Simulation summary

Compound	Case	Theory	Remark	Result
Al₂O₃/Al₀.₂₅Ga₀.₇₅N(0001)	Al atom (bonded to 2 O at 1.79 to 1.94 Å and 2 N at 1.87 to 1.89 Å; 2.0 Å from the defect's centre; 0.8 Å into the Al0.25Ga0.75N from the interface at the Ga face (0001) of Al0.25Ga0.75N) at an N vacancy (charge +3; 1.5 Å into the Al0.25Ga0.75N from the interface at the Ga face (0001) of Al0.25Ga0.75N) in a stack	r²SCAN ΔSCF on HSE06 geometries	atoms' shifts narrowly missed their lab check; one small model of the interface; the glass has partly ordered; includes a wider rearrangement of the stack; atoms move off their sites; the frozen core made Al's shifts 12% off in test molecules; not converged with the cell's size	core-level Al 2p binding-energy shift (relative to the mean line inside the Al0.25Ga0.75N without the defect) 1.75 eV
wurtzite AlN	substitutional Ge impurity at the Al site, charge -1, atom: Al with 5 N at 1.95 to 2.05 Å, 4.7 Å from the defect	HSE06 ΔSCF on r²SCAN geometries	such values missed their lab check, which had only other elements	core-level Al 2p binding-energy shift (relative to the perfect crystal) -0.77 eV